{"formula": "wurtzite gallium nitride", "sg": "#186", "case": "Ru(Ga), charge 0, spin 1/2, about Cs symmetry, nucleus: Ga with 4 N at 1.94 to 1.95 Å, 3.24 Å from the atom with the most spin, mean of 2 alike", "xc": "HSE", "remark": "the isotropic part lacks core polarization", "⁶⁹Ga principal hyperfine coupling constant (smallest in magnitude) [MHz]": 53.6, "⁶⁹Ga principal hyperfine coupling constant (second largest in magnitude) [MHz]": 54.8, "largest-magnitude principal value of the ⁶⁹Ga hyperfine tensor [MHz]": 61.0}